First-principles data

## Ca3CoC4 [C2/m], -0.5% biaxial strain in the (100) plane
r2SCAN results
first-shell Co bond distance (max.): 1.800 Å
out-of-plane strain normal to (100): 0.539 %